trigonal AlSiCN [P3m1, no. 156] was studied in r2SCAN, where its average volume per atom equals 10.6 Å^3/atom.
tetragonal Sc7Si3 [P4/mmm, no. 123] was studied in r2SCAN, where its average volume per atom equals 22.2 Å^3/atom.